compound, space group, system, functional, remark, specific surface energy [J m⁻²]
HgSnBi₂(110) slab, "Fm3̄m, #225", d_slab = 8.1 Å, hybrid DFT (HSE06), doubtful: it includes the strain energy of another functional's geometry, 0.2
BaCaAs₂(112̄0) slab, "P6̄m2, #187", d_slab = 11.8 Å, DFT (LDA), doubtful: it includes the strain energy of another functional's geometry, 0.8
VAu(010) slab, "P2₁/m, #11", d_slab = 5.5 Å, hybrid DFT (HSE06), doubtful: it includes the strain energy of another functional's geometry, 1.3
YAl(001) slab, "Cmcm, #63", d_slab = 8.8 Å, MACE-MPA-0 (machine-learned potential), -, 1.1